When the band of the Si-O stretch of O bonded to Hf and Si (mixed with the Hf-O stretch of O bonded to Hf and Si; one mode per cell) at the reacting site before the step O-HfI3* + H → O-HfI2* + HI (earlier: HfI4 binds at O-H and loses I as HI) on OH-terminated α-cristobalite SiO2(101) with 4.9 single Si-OH groups per nm² (simulation cell of 1.6 nm²) is calculated with r2SCAN+rVV10 (remark: such values missed their lab check in r2SCAN+rVV10), the harmonic wavenumber is 1018 cm⁻¹ and the harmonic frequency with H replaced by D is 1020 cm⁻¹.